Calculated properties

bare Si(100), with buckled dimers (p(2×2)), reaction N2H4 → NHNH2* + H* (dissociative adsorption), 1.18 nm² cell by HSE06-D3(BJ)//r²SCAN+rVV10 (remark: not checked against measurements) → adsorption energy prior to reaction (negative values indicate binding) -1.84 eV, energy of reaction from isolated reactants to product -2.06 eV, reaction energy (from the separated reactants to the product, at the best site found) -2.65 eV